Computed values

Cr2(SO4)3 (01-12) surface in R-3, #148, O termination above O and O, from the bulk band edges by DFT-HSE06 => ionisation energy 9.77 eV
Sr5Bi2O2 in P4/mmm, (001) surface, ending in half a plane of Bi over 2 Sr, from the bulk band edges by r²SCAN+rVV10 => ionisation energy 5.40 eV
SrMnF6 (10-10) surface in R-3m, #166, F termination above 2 F and SrMn, from the bulk band edges by r²SCAN+U => ionisation energy 9.77 eV
T2-MgAl2C2 in P-3m1, (0001) surface, ending in Al over C, from the bulk band edges by DFT-HSE06 => ionisation energy 4.03 eV